According to r2SCAN, monoclinic LiRhGe₂O₆ (C2/c, no. 15) has a volume of 10.9 Å3/atom.
At the r²SCAN+rVV10 fit to orders, Monte Carlo level, tetragonal Li₄MnO₄F (I-4, no. 82) (transition: Curie) shows a TC from Jij fitted to energies of spin configurations of 12 K.
According to r2SCAN, Mg2MnO3 (I4/mmm) has a volume of 9.9 Å3/atom.
At the PBE level, tetragonal Mo₅B₃ (I4/mcm, no. 140) shows a magnetic moment per atom of 0.00 μ_B/atom.
At the PBE level, ZrBe (Cmcm) shows a magnetic moment per atom of 0.00 μ_B/atom.
At the r²SCAN+rVV10 level, tetragonal TcN₄Cl₂ (I4/mmm, no. 139) shows a magnetic moment per atom of 0.00 μ_B/atom.
According to HSE06, orthorhombic Cs₂AuBi (Cmme, no. 67) has a calculated smallest direct gap of 1.46 eV.
At the r²SCAN+rVV10 level, Li5CuBi2 (I-42d) shows a volume of 17.7 Å3/atom.